First-principles data

## one Ru atom on a free-standing pristine WS2 monolayer with the trigonal prismatic 1H structure, at the relaxed adatom position
r2SCAN+rVV10 results
Bader partial charge of ruthenium: 0.38 e
atomic moment of ruthenium by Hirshfeld analysis: 1.39 μ_B
total spin moment M_tot: 2 μ_B
shortest Ru-S distance: 2.25 Å
shortest Ru-W distance: 2.71 Å

## gaseous V(SH)2⁻, anion of: bis(sulfanyl)vanadium
ωB97M-V//ωB97X-D3(BJ) results
lowest-energy spin multiplicity: 5

## gas-phase reaction Ta(NMe2)3 → Ta(NMe2)2 + NMe2
PBE0-D3(BJ) results
remark: not checked against measurements
BDE at 298 K: 349.7 kJ/mol
ΔS_rxn at 298 K and 1 bar: 187 J/(mol K)

## HfZrO4 (HZO) (#7), Zr vacancy, polar o-phase, (001) planes stacked Hf/Zr/Hf/Zr, q = -3, spin state S = 1/2, local symmetry ~C1
PBEsol on HSE06 geometries results
remark: this charge is never the stable one
net spin magnetization summed over all Hf sites: 0.00 electrons
net spin magnetization summed over all O sites: 1.01 electrons
net spin magnetization summed over all Zr sites: -0.01 electrons

## amorphous SiO2 surface with Si-CH3 species at an areal density of 4.1 nm⁻², Cl atom (bonded to Si of the surface) of reacted atomic Cl (bonded to the surface, from which CH3 came loose), adsorbate coverage of 0.69 per nm²
HSE06 ΔSCF on r2SCAN+rVV10 geometries results
remark: not checked against measurements; one small patch, and a learned potential made the glass; other products may be lower
E_B(Cl 2p3/2) − E_B(Cl 2p3/2, Cl bonded to H in HCl gas): -2.44 eV

## dissociation of SiHN(C(CH3)(NCH(CH3)2))(CH(CH3)2)* into SiN(C(CH3)(NCH(CH3)2))(CH(CH3)2)* and H* on the Co(0001) surface
optB88-vdW//rev-vdW-DF2 results
remark: the same calculation in rev-vdW-DF2 missed its lab check
forward activation barrier from the adsorbed reactant: 0.62 eV

## amorphous Al2O3 with 7.2 OH per nm², reaction O-H* + MoCl5 → O-MoCl4* + HCl at a full inhibitor layer of butylphosphonic acid (bound by BuPO3H2 + OH* → PC4H10O3* + H2O; 5.4 per nm²), 1.11 nm² cell
optB88-vdW//r2SCAN+rVV10 results
remark: not checked against measurements; from a constrained structure, not a true saddle; one patch of a glass that a learned potential made; the reference layer relaxed to a lower form; the slab has a lower form
E_TS relative to the separated reactants: 9.13 eV
barrier height measured from the adsorbed state: 9.82 eV
inhibitor-induced shift in transition-state energy (inhibited minus uninhibited surface, each at its best site): 10.35 eV

## Pca2₁ ZrO2 with 3.12% Mg on cation sites, compensated by vacancies on 1.56% of O sites, (001) film, +1% biaxial strain, one Zr31MgO63 SQS
PBEsol results
remark: not checked against measurements
tr(ε^S)/3 (static, relative): 27.3
clamped out-of-plane dielectric constant of the film (static): 28.9
one third of the trace of the optical dielectric tensor: 5.42
static dielectric tensor component ε_11 at fixed strain, with 1 along the long axis a: 23.0
b-axis static k value at fixed strain: 30.0
ε_cc(0) at fixed strain, c being the polar axis: 28.9

## the gas-phase ion-pair formation e⁻ + TiF4(NH3) → TiF4⁻ + NH3⁺ + e⁻
r2SCAN-D4//ωB97X-D3(BJ) results
remark: not checked against measurements
thermodynamic threshold (T = 0 K): 9.55 eV

## Si-terminated HfSi(210) (lattice constants b < c < a) with adsorbed SiI3CH3
optB88-vdW//rev-vdW-DF2 results
remark: the same calculation in rev-vdW-DF2 missed its lab check on binding energies; an adsorbate has partly split; some starts fell apart, so it may be short-lived
adsorption free energy in the harmonic approximation at 200 °C and 10 Pa: -1.10 eV
adsorption free energy in the harmonic approximation at 300 °C and 10 Pa: -0.84 eV
adsorption free energy in the harmonic approximation at 400 °C and 10 Pa: -0.58 eV

## 2H-aluminum nitride, W incorporated on the Al sublattice, 1 × 10^20 defects per cm^3, each with charge +1 and 2 unpaired electrons, no phonon scattering by free carriers
HSE06 (partly with r2SCAN force constants) + T-matrix and Boltzmann transport results
remark: the same calculation in r2SCAN missed its lab check on dopants that give free carriers; leaves out scattering by the defect's spin or reorientation
mean inverse phonon lifetime at 2 THz from the defect mass difference alone: 7.4 ns⁻¹
mean inverse phonon lifetime at 3 THz from the defect mass difference alone: 130 ns⁻¹
mean inverse phonon lifetime at 4 THz from the defect mass difference alone: 530 ns⁻¹
mean inverse phonon lifetime at 6 THz from the defect mass difference alone: 87 ns⁻¹
mean inverse phonon lifetime at 8 THz from the defect mass difference alone: 58 ns⁻¹
mean inverse phonon lifetime at 12 THz from the defect mass difference alone: 76 ns⁻¹

## gas-phase dissociation ZnMe(hmds) → Zn(hmds) + CH3, hmds: bis(trimethylsilyl)amido
B2GP-PLYP-D3(BJ)//ωB97X-D3(BJ) results
remark: not checked against measurements
BDE at 0 K: 3.20 eV

## splitting of MoO(C6H6)* into co-products MoO* and C6H6* on the (321) face of molybdenum
optB88-vdW//rev-vdW-DF2 results
remark: this method puts whole depositions too far uphill
energy of reaction with all species adsorbed separately: 0.15 eV

## breaking of the Ge-H bond by aqueous HF2⁻ in germanium modeled as the cluster GeH(GeH3)2-H, 1 M etchant, +2 explicit H2O, direct reaction, no adduct formed
ωB97M-V/SMD//B3LYP-D4 results
remark: this method missed its lab check
free energy of the pre-reaction complex with respect to the isolated reactants at 25 °C: 29.0 kJ/mol
Gibbs free energy of activation for Ge–F bond formation, Ge–H bond cleavage and H transfer at 25 °C relative to the separated reactants: 133.0 kJ/mol
Gibbs free energy of the product complex relative to the separated reactants at 25 °C: 16.0 kJ/mol

## zinc-blende gallium phosphide, Ru incorporated on the Ga sublattice, total spin moment of 0 μB in the +1 charge state and 1 μB in the 0 charge state
DD-r2SCAN + one-dimensional multiphonon theory with HSE06 coupling results
remark: other routes probably dominate; such values missed their lab check badly, and real capture can be far faster
σ_p(T = 300 K) for direct multiphonon capture of a hole at a defect of charge 0: 5e-22 cm²

## gas-phase dissociative ionization e⁻ + Ta(NtBu)F2 → Ta(NtBu)F + F⁺ + 2 e⁻
B2GP-PLYP-D3(BJ)//ωB97X-D3(BJ) results
remark: not checked against measurements
thermodynamic threshold (T = 0 K): 24.00 eV